Simulation summary

According to DFT (r2SCAN), an In atom (bonded to 5 O; 2.67 Å from the defect) at interstitial H (charge -1; as a hydroxyl; nearest metals Ga at 2.3 Å, Ga at 2.5 Å, In at 2.7 Å, In at 2.9 Å and Ga at 2.9 Å) in amorphous InGaZnO4 generated with a cooling rate of 3 K/ps (remark: such values missed their lab check, which had only other elements; a learned potential made the glass; it may ionize in a larger cell; metals trap two of the electrons, and in HSE06 such forms are almost never as stable as charge +1; includes a lasting rearrangement of the glass) has a ¹¹⁵In NMR quadrupolar coupling parameter C_Q of 141 MHz and an electric field gradient asymmetry parameter of 0.54.